diamond cubic Si [Fd-3m], Se on Si's site next to interstitial Ni, net spin 1 μB at charge +1 and 0 μB at charge 0; DD-r²SCAN (remark: such values missed their lab check); structural relaxation energy of the q = +1 state from the atomic positions of the q = 0 state: 0.05 eV; Huang–Rhys factor for lattice relaxation after the charge-state change 0 → +1, evaluated in charge state +1: 3.1; ħΩ (charge +1, +1/0 configuration coordinate): 16 meV; structural relaxation energy of the q = 0 state from the atomic positions of the q = +1 state: 0.04 eV; Huang–Rhys factor for lattice relaxation after the charge-state change +1 → 0, evaluated in charge state 0: 3.3; ħΩ (charge 0, +1/0 configuration coordinate): 13 meV
4H-SiC [P6$_{3}$mc], vacancy–O complex (V$_{\mathrm{C}}$–O$_{\mathrm{C}}$), first defect on the hexagonal (h) and second on the cubic (k) C site, net magnetic moment 0 μB when the charge is +2 and 1 μB when it is +1; r2SCAN meta-GGA (remark: such values missed their lab check); structural relaxation energy of the q = +2 state from the atomic positions of the q = +1 state: 0.50 eV; Huang–Rhys factor for lattice relaxation after the charge-state change +1 → +2, evaluated in charge state +2: 12; ħΩ (charge +2, +2/+1 configuration coordinate): 38 meV; structural relaxation energy of the q = +1 state from the atomic positions of the q = +2 state: 0.56 eV; Huang–Rhys factor for lattice relaxation after the charge-state change +2 → +1, evaluated in charge state +1: 12; ħΩ (charge +1, +2/+1 configuration coordinate): 42 meV
α-Al2O3 [R-3c], C on O's site next to a vacancy of O, net spin 0 μB at charge +2 and 1 μB at charge +1, in a metastable form at charge +1; r2SCAN meta-GGA (remark: it has rearranged away from the named sites; a lower electronic state was found; such values missed their lab check); structural relaxation energy of the q = +2 state from the atomic positions of the q = +1 state: 1.92 eV; Huang–Rhys factor for lattice relaxation after the charge-state change +1 → +2, evaluated in charge state +2: 35; ħΩ (charge +2, +2/+1 configuration coordinate): 49 meV; structural relaxation energy of the q = +1 state from the atomic positions of the q = +2 state: 3.11 eV; Huang–Rhys factor for lattice relaxation after the charge-state change +2 → +1, evaluated in charge state +1: 59; ħΩ (charge +1, +2/+1 configuration coordinate): 49 meV
α-quartz SiO$_{2}$ [P3$_{2}$21], Li–Zr complex (Li$_{\mathrm{i}}$–Zr$_{\mathrm{Si}}$), total magnetic moment 0 μB for q = +1 and 1 μB for q = 0; r2SCAN meta-GGA (remark: such values missed their lab check); structural relaxation energy of the q = +1 state from the atomic positions of the q = 0 state: 1.26 eV; Huang–Rhys factor for lattice relaxation after the charge-state change 0 → +1, evaluated in charge state +1: 37; ħΩ (charge +1, +1/0 configuration coordinate): 27 meV; ħΩ (charge 0, +1/0 configuration coordinate): 29 meV; emission FWHM at 0 K for hole capture in charge state 0: 0.60 eV
monoclinic HfO$_{2}$, La–C complex (La$_{\mathrm{Hf}}$–C$_{\mathrm{O}}$), O site, CN = 3 (Hf), d$_{avg}$ = 2.08 Å, M = 2 μB (q = +1), 1 μB (q = 0), metastable at q = 0; HSE06 hybrid DFT (remark: it has rearranged away from the named sites; one charge is never the lowest (negative U); such values missed their lab check); structural relaxation energy of the q = +1 state from the atomic positions of the q = 0 state: 1.25 eV; Huang–Rhys factor for lattice relaxation after the charge-state change 0 → +1, evaluated in charge state +1: 41; ħΩ (charge +1, +1/0 configuration coordinate): 26 meV; structural relaxation energy of the q = 0 state from the atomic positions of the q = +1 state: 1.08 eV; Huang–Rhys factor for lattice relaxation after the charge-state change +1 → 0, evaluated in charge state 0: 34; ħΩ (charge 0, +1/0 configuration coordinate): 26 meV
β-Si$_{3}$N$_{4}$, Hf–Ge complex (Hf$_{\mathrm{Si}}$–Ge$_{\mathrm{Si}}$), total magnetization (μB): 1 for q = -1, 0 for q = -2, metastable minimum for q = -2; DD-r²SCAN (remark: one charge is never the lowest (negative U); such values missed their lab check); structural relaxation energy of the q = -1 state from the atomic positions of the q = -2 state: 1.65 eV; Huang–Rhys factor for lattice relaxation after the charge-state change -2 → -1, evaluated in charge state -1: 31; ħΩ (charge -1, -1/-2 configuration coordinate): 48 meV; structural relaxation energy of the q = -2 state from the atomic positions of the q = -1 state: 1.27 eV; Huang–Rhys factor for lattice relaxation after the charge-state change -1 → -2, evaluated in charge state -2: 22; ħΩ (charge -2, -1/-2 configuration coordinate): 52 meV
bixbyite In$_{2}$O$_{3}$ [Ia$\bar{3}$], C replacing O, total magnetic moment 1 μB for q = +3 and 0 μB for q = +2; HISS (remark: it has rearranged away from the named sites; a lower state was found; one charge is never the lowest (negative U); such values missed their lab check); structural relaxation energy of the q = +3 state from the atomic positions of the q = +2 state: 1.10 eV; Huang–Rhys factor for lattice relaxation after the charge-state change +2 → +3, evaluated in charge state +3: 59; ħΩ (charge +3, +3/+2 configuration coordinate): 16 meV; structural relaxation energy of the q = +2 state from the atomic positions of the q = +3 state: 1.14 eV; Huang–Rhys factor for lattice relaxation after the charge-state change +3 → +2, evaluated in charge state +2: 53; ħΩ (charge +2, +3/+2 configuration coordinate): 18 meV